DFT results

- dissociation of adsorbed AlCl2F into AlCl2* and F* on Al-terminated NiAl(100): RPBE//rev-vdW-DF2 barrier height from the adsorbed reactant to the transition state 0.41 eV, transition-state energy referenced to the vapour-phase reactant -1.57 eV
- H loss from adsorbed (CH$_{3}$)$_{3}$CNH$_{2}$ to give (CH$_{3}$)$_{3}$CNH* and H* on Mo(110) after preadsorption of 2.3 C5H5 per nm², surface cell area 1.75 nm²: optB88-vdW//rev-vdW-DF2 (remark: the same calculation in rev-vdW-DF2 missed its lab check on clean surfaces' barriers) barrier height from the adsorbed reactant to the transition state 0.78 eV
- reaction Rh(acac)(cod)* → Rh(cyclo[CH2CH2CHCHCH2CHCHCH])(acac)* + H* on Rh(111) precovered with 5.1 O per nm², 1.57 nm² cell, acac: acetylacetonate, cod: 1,5-cyclooctadiene: optB88-vdW//rev-vdW-DF2 (remark: the same calculation in rev-vdW-DF2 missed its lab check on clean surfaces' barriers) barrier height from the adsorbed reactant to the transition state 1.10 eV, ΔE$_{a}$,app (covered − clean), with gas-phase reference states 0.95 eV
- Cu(P(CH$_{3}$)$_{3}$)(ads) → Cu(ads) + P(CH$_{3}$)$_{3}$(ads) on η2-CuAl(001) (mixed Al/Cu termination, cell axes ordered b < c < a): RPBE//rev-vdW-DF2 barrier height from the adsorbed reactant to the transition state 0.99 eV
- loss of one F atom from adsorbed IrF$_{6}$ to the Ir(111) surface, leaving IrF$_{5}$* and F*, at a CO precoverage of 5.8 per nm², surface cell area 1.03 nm²: r2SCAN+rVV10//rev-vdW-DF2 (remark: the same calculation in rev-vdW-DF2 missed its lab check on clean surfaces' barriers) barrier height from the adsorbed reactant to the transition state 0.12 eV, transition-state energy referenced to the vapour-phase reactant -2.88 eV
- SiH(CH$_{3}$)$_{3}$(ads) → Si(CH$_{3}$)$_{3}$(ads) + H(ads) on Ru(0001) at a Cl precoverage of 5.9 nm⁻², surface cell area 1.02 nm²: optB88-vdW//rev-vdW-DF2 (remark: the same calculation in rev-vdW-DF2 missed its lab check on clean surfaces' barriers) barrier height from the adsorbed reactant to the transition state 0.35 eV
- reaction Hf(HCl)CpNCl2* → HfCpNCl2* + HCl* on Hf/N-terminated HfN(100): rev-vdW-DF2 (remark: this method missed its lab check; an adsorbate's ring lies on the surface, and has nearly left its metal; freeing the products takes more than this barrier; only an estimate, as no saddle converged; a reactant or product has no intact minimum) barrier height from the adsorbed reactant to the transition state 0.18 eV
- reaction Al(acac)(CH3)* → Al(acac)* + CH3* on Al/Ru-terminated RuAl(110), acac: acetylacetonate: optB88-vdW//rev-vdW-DF2 (remark: the same calculation in rev-vdW-DF2 missed its lab check; the top lies below the separated reactants or products) barrier height from the adsorbed reactant to the transition state 0.40 eV
- the reaction ScCp2Cl* → ScCpCl* + (Cp)* on Al/Sc-terminated Al3Sc(111) precovered with 5.4 C2H5 per nm², 2.03 nm² cell: optB88-vdW//rev-vdW-DF2 (remark: the same calculation in rev-vdW-DF2 missed its lab check on clean surfaces' barriers; the layer rearranges into a higher form than its reference, and a lower one may exist; DFT didn't follow the whole path) barrier height from the adsorbed reactant to the transition state 2.78 eV, transition-state energy referenced to the vapour-phase reactant 1.86 eV
- reaction Si2H6* → 2 SiH3* on Ni-terminated δ-Ni2Si(100) (axes b < a < c) precovered with 13.4 Si per nm², surface cell area 1.05 nm²: r2SCAN+rVV10//rev-vdW-DF2 (remark: the same calculation in rev-vdW-DF2 missed its lab check on clean surfaces' barriers) barrier height from the adsorbed reactant to the transition state 1.26 eV, transition-state energy referenced to the vapour-phase reactant 0.82 eV
- Cl transfer to the surface (SiH$_{3}$Cl* → SiH$_{3}$* + Cl*) on the Si-terminated (112) slab of tetragonal WSi$_{2}$ with a preadsorbed O layer of 12.9 atoms nm⁻², surface cell area 1.24 nm²: RPBE//rev-vdW-DF2 (remark: the surface itself rearranges; it may split as it lands; may include a further rebuilding of the surface; the reactant is unbound in this method, so this means little) barrier height from the adsorbed reactant to the transition state 1.94 eV
- dissociation of adsorbed CH$_{3}$N into adsorbed CH$_{3}$ and N on Mo/Si-terminated tetragonal MoSi$_{2}$(110): optB88-vdW//rev-vdW-DF2 (remark: the same calculation in rev-vdW-DF2 missed its lab check) barrier height from the adsorbed reactant to the transition state 1.53 eV